{"formula": "Y6Sb3TeSe2", "sg": "C2/m", "xc": "r2SCAN+rVV10", "heat of formation [eV per atom]": -1.65}
{"formula": "Rb2LiPS4", "sg": "Fddd", "xc": "r2SCAN+rVV10", "heat of formation [eV per atom]": -1.14}
{"formula": "AcNi3Cu2", "sg": "#191", "xc": "r²SCAN", "heat of formation [eV per atom]": -0.16}
{"formula": "V4Cr5", "sg": "#139", "xc": "r²SCAN", "heat of formation [eV per atom]": 0.06}